DFT results

## Li2BaIrCl8 (P-1)
r2SCAN+rVV10 results
Ir–Cl nearest-neighbor distance: 2.30 Å
Li–Cl nearest-neighbor distance: 2.31 Å
Ba–Cl nearest-neighbor distance: 3.12 Å

## AcV3(BO3)4 (R3)
r2SCAN+U results
average volume of actinium atoms by Bader partitioning: 20.1 Å3
average volume of vanadium atoms by Bader partitioning: 8.1 Å3
average volume of boron atoms by Bader partitioning: 1.5 Å3
average volume of oxygen atoms by Bader partitioning: 13.3 Å3

## KPrGeSe4 (P2_1)
r2SCAN+rVV10 shifted to the HSE06 gap results
589 nm index of refraction with vibration direction nearly normal to (001): 2.47
index of refraction along b at a wavelength of 589 nm: 2.61
principal refractive index at 589 nm (3° from a): 2.63

## YNbSn (P4/nmm)
r²SCAN results
magnetic moment: 0.21 μB per atom

## TlAg2HfCl8 (P-1)
r2SCAN+rVV10 results
density of states at the Fermi energy including spin-orbit interaction: 0.18 per eV per atom

## TiNb5Co6 (Immm)
r²SCAN results
⟨q_Bader⟩(Ti): 1.34 e
⟨q_Bader⟩(Nb): 0.81 e
⟨q_Bader⟩(Co): -0.90 e

## LiEu2Ge3 (Pnnm)
r²SCAN results
magnetic moment: 0.00 μB per atom

## La3Pt8In (R3m)
r²SCAN results
cell volume per atom: 19.6 Å^3/atom

## Rb2BaInSb2 (Pmc2_1)
r2SCAN+rVV10 results
number of electrons in occupied 4p states per Rb atom: 6.0
band center ε_4p − EF of occupied Rb states: -12.97 eV
number of electrons in occupied 5p states per Ba atom: 6.0
band center ε_5p − EF of occupied Ba states: -13.99 eV
number of electrons in occupied 5s states per In atom: 1.4
band center ε_5s − EF of occupied In states: -5.51 eV

## Ca2PdGa3 (Cm)
r²SCAN results
maximum ρλ over the transport axes: 34.5 ×10⁻¹⁶ Ω m²

## Mg2Pd3O8 (C2/m)
r²SCAN results
Pd–O nearest-neighbor distance: 1.96 Å
Mg–O nearest-neighbor distance: 1.97 Å

## MnCo2PtN (P4/mmm)
r²SCAN results
remark: metallic, and in good metals electrons carry most of the heat
Pugh's ratio B/G: 2.10
longitudinal speed of sound: 5.54 km/s
vt: 2.99 km/s
average elastic wave velocity vm: 3.34 km/s
ΘD: 442 K
minimum lattice thermal conductivity κ_min: 1.3 W/m·K

## Mg2CdPuO6 (R3)
r2SCAN+U results
hull distance: 88 meV atom⁻¹
crystallographic density Dx: 6.82 g/cc

## In8Sn3 (C2/m)
r²SCAN results
dNN(In–In): 3.14 Å
In–Sn nearest-neighbor distance: 3.16 Å

## Cs2RbTlBr6 (P2_1/c)
r2SCAN+rVV10 results
number of electrons in occupied 6p states per Tl atom: 1.4
number of electrons in occupied 4p states per Br atom: 5.5
Br 4p-band center vs. VBM (occupied states): -0.72 eV

## Gd3MgAlS7 (P6_3)
r²SCAN results
K0: 62 GPa

## RbHgRhCl6 (P312)
r2SCAN+rVV10 results
ΔHf: -1.20 eV atom⁻¹

## KMnCr2O8 (P-1)
r2SCAN+U results
magnetic ordering temperature in the mean-field approximation: 45 K
Weiss constant θ: -49 K

## Pt2Ga3 (P-3m1)
r²SCAN results
remark: metallic, and in good metals electrons carry most of the heat
electronic thermal conductivity κe at 300 K estimated using the Wiedemann-Franz law: 33 W/m·K
Pugh's ratio B/G: 3.33
longitudinal speed of sound: 4.18 km/s
vt: 1.93 km/s
average elastic wave velocity vm: 2.18 km/s
ΘD: 256 K
minimum lattice thermal conductivity κ_min: 0.69 W/m·K

## Ba9Nb2O(CN2)N8 (P-1)
r²SCAN results
conduction-band effective mass at 2° from the a axis: 0.97 m_0
effective mass of electrons (5° from the normal to the a–c plane): 2.3 m_0
electron effective mass at 6° from the c axis: 4.1 m_0

## RhPt3 (I4/mmm)
r²SCAN results
unscreened intraband plasma energy: 7.53 eV
lowest bare plasma energy over all polarisations: 7.11 eV
plasmonic figure of merit −ε′/ε″ at 633 nm: 0.90
solar absorptance at zero transmittance: 20 %
visible light transmittance of a 10 nm film: 14 %
width of the hyperbolic region: 0.00 eV

## Zr4PtZn3 (Pmm2)
r²SCAN results
theoretical energy band gap: 0.00 eV

## Pr2Re3B6 (C2/c)
r²SCAN results
CIE 1976 lightness: 75
colour parameter a*: 1
CIE b*: 2
CIELAB chroma C*: 3

## CuPtTe4 (P2/m)
r2SCAN+rVV10 results
cell volume per atom: 25.9 Å^3/atom